{"formula": "Ru4HfSi3", "sg": "Im-3m", "xc": "DFT-r2SCAN", "crystal density [g/cm³]": 10.32, "mean nearest-neighbour distance [Å]": 2.592, "lattice parameter a [Å]": 5.987, "mean separation ⟨d⟩ between silicon and its 8 closest neighbors [Å]": 2.592, "mean separation ⟨d⟩ between hafnium and its 8 closest neighbors [Å]": 2.592}
{"formula": "In₅AlN₆", "sg": "P31m, #157", "xc": "DFT-r2SCAN", "crystal density [g/cm³]": 6.503, "mean nearest-neighbour distance [Å]": 2.044, "lattice parameter a [Å]": 6.008, "cell parameter along the c axis [Å]": 5.596, "mean distance between the aluminum site and the 4 closest atoms [Å]": 1.910}